Simulation summary

Compound, Case, Theory, Remark, Core-level Zn 2p binding-energy shift (relative to its element's mean in the defect-free film) [eV]
amorphous InGaZnO4, "Zn atom (neighbours O at 1.84, 1.87 and 1.96 Å; nearest metal Ga at 3.05 Å; 2.42 Å from the defect) at an O vacancy (charge +2; the missing O was bonded to 2 In and 1 Zn; nearest metals In at 1.9 Å, In at 2.3 Å, Zn at 2.4 Å, Ga at 3.4 Å and Ga at 3.5 Å)", LAK ΔSCF on r2SCAN geometries, "not checked against measurements; a learned potential made the glass; includes a lasting rearrangement of the glass; without the cell's charged background, about 0.2 eV higher per unit of positive charge", 0.80